Calculated properties

r2SCAN gives rhombohedral La₄MgZn₂Ga (space group R3̄m) a formation energy of -0.3 eV/atom.
r2SCAN+rVV10 predicts that rhombohedral BaCaPCl (space group R3m) has a quadrupole coupling size (Ca) of 2.58 MHz, a highest NQR line (Ca) of 0.554 MHz, a field gradient Vzz (P) of 1.40 ×10²¹ V/m², a field gradient's asymmetry (P) of 0.00, a field gradient Vzz (Cl) of -1.88 ×10²¹ V/m² and a field gradient's asymmetry (Cl) of 0.00.